Meep, on r2SCAN with the gap of HSE06 predicts that Cs2OsO5 (Fmm2) has a contrast of the mask's dense lines of 99.7 % and a mask's difference in best focus between two pitches of 17.3 nm.
Meep, on r2SCAN predicts that Tl5Hg2Te5 (C2/m) has a contrast of the mask's dense lines of 94.1 % and a mask's difference in best focus between two pitches of 14.3 nm.
Meep, on r2SCAN gives eta-Zr3Zn3O a contrast of the mask's dense lines of 92.0 % and a mask's difference in best focus between two pitches of 11.2 nm.
Meep, on r2SCAN predicts that Y2Sc3Rh2 (C2/c) has a contrast of the mask's dense lines of 93.8 % and a mask's difference in best focus between two pitches of 12.0 nm.
Meep, on r2SCAN+rVV10 predicts that Pd5ZnAl2 (Pbam) has a contrast of the mask's dense lines of 97.4 % and a mask's difference in best focus between two pitches of 6.3 nm.
Meep, on r2SCAN predicts that Ni5Pd4 (I4/mmm) has a contrast of the mask's dense lines of 93.8 % and a mask's difference in best focus between two pitches of 13.3 nm.
Meep, on r2SCAN gives MnRhGe4 (I4/mcm) a contrast of the mask's dense lines of 91.1 % and a mask's difference in best focus between two pitches of 11.1 nm.
Meep, on r2SCAN gives Y6In2N (Fm-3m) a contrast of the mask's dense lines of 92.9 % and a mask's difference in best focus between two pitches of 13.4 nm.
Meep, on r2SCAN gives CaNi2Ge2 (I4/mmm) a contrast of the mask's dense lines of 96.2 % and a mask's difference in best focus between two pitches of 6.2 nm.
Meep, on r2SCAN gives MnCo8 (I4/mmm) a contrast of the mask's dense lines of 93.6 % and a mask's difference in best focus between two pitches of 10.7 nm.
Meep, on r2SCAN gives Y4RhGa3 (Pmm2) a contrast of the mask's dense lines of 93.3 % and a mask's difference in best focus between two pitches of 9.1 nm.
Meep, on r2SCAN predicts that Mn2CoAl (F-43m) has a contrast of the mask's dense lines of 95.9 % and a mask's difference in best focus between two pitches of 6.2 nm.
Meep, on r2SCAN predicts that Ba2NiRuO6 (Fm-3m) has a contrast of the mask's dense lines of 99.8 % and a mask's difference in best focus between two pitches of 12.4 nm.
Meep, on r2SCAN predicts that La3Pd2Al9 (Immm) has a contrast of the mask's dense lines of 92.2 % and a mask's difference in best focus between two pitches of 13.3 nm.
Meep, on r2SCAN+rVV10 with the gap of HSE06 predicts that Cu2CdSnTe4 (I-42m) has a contrast of the mask's dense lines of 95.0 % and a mask's difference in best focus between two pitches of 6.3 nm.
Meep, on r2SCAN+rVV10 gives Pd3AgBi (P2_1/m) a contrast of the mask's dense lines of 96.1 % and a mask's difference in best focus between two pitches of 8.1 nm.
Meep, on r2SCAN+rVV10 predicts that Tl3Pb4Bi (Pmna) has a contrast of the mask's dense lines of 94.6 % and a mask's difference in best focus between two pitches of 20.2 nm.
Meep, on r2SCAN predicts that La7Sn3N2 (Cmmm) has a contrast of the mask's dense lines of 93.5 % and a mask's difference in best focus between two pitches of 13.4 nm.
Meep, on r2SCAN gives C15 MgZn2 (Fd-3m) a contrast of the mask's dense lines of 95.3 % and a mask's difference in best focus between two pitches of 20.8 nm.
Meep, on r2SCAN gives Sc3MgCd4 (P4/mmm) a contrast of the mask's dense lines of 92.9 % and a mask's difference in best focus between two pitches of 16.2 nm.
Meep, on r2SCAN predicts that V2AlN (P6_3/mmc) has a contrast of the mask's dense lines of 92.9 % and a mask's difference in best focus between two pitches of 7.7 nm.
Meep, on r2SCAN predicts that FeCo5Al4 (P4/mmm) has a contrast of the mask's dense lines of 97.6 % and a mask's difference in best focus between two pitches of 5.7 nm.
Meep, on r2SCAN+rVV10 gives Ti2SiAsTe2 (P-4m2) a contrast of the mask's dense lines of 94.0 % and a mask's difference in best focus between two pitches of 7.9 nm.
Meep, on r2SCAN predicts that SmThN2 (R-3m) has a contrast of the mask's dense lines of 99.7 % and a mask's difference in best focus between two pitches of 10.9 nm.
Meep, on r2SCAN gives Gd3InN (Pm-3m) a contrast of the mask's dense lines of 94.4 % and a mask's difference in best focus between two pitches of 8.8 nm.
Meep, on r2SCAN+rVV10 with the gap of HSE06 predicts that BaMg5Bi4 (P-3m1) has a contrast of the mask's dense lines of 92.7 % and a mask's difference in best focus between two pitches of 16.4 nm.
Meep, on r2SCAN+rVV10 gives Ba8Pt3P (R-3m) a contrast of the mask's dense lines of 96.3 % and a mask's difference in best focus between two pitches of 13.7 nm.
Meep, on r2SCAN predicts that TiCr2 (Fd-3m) has a contrast of the mask's dense lines of 91.9 % and a mask's difference in best focus between two pitches of 15.0 nm.
Meep, on r2SCAN predicts that ordered Mg0.5Cd0.5Zr (P4mm) has a contrast of the mask's dense lines of 93.2 % and a mask's difference in best focus between two pitches of 15.1 nm.
Meep, on r2SCAN gives Ti2VW (Fm-3m) a contrast of the mask's dense lines of 91.9 % and a mask's difference in best focus between two pitches of 15.7 nm.
Meep, on r2SCAN gives Fe13Co2 (C2/m) a contrast of the mask's dense lines of 94.3 % and a mask's difference in best focus between two pitches of 16.1 nm.
Meep, on r2SCAN gives Mg3Ir (P6_3/mmc) a contrast of the mask's dense lines of 96.2 % and a mask's difference in best focus between two pitches of 9.3 nm.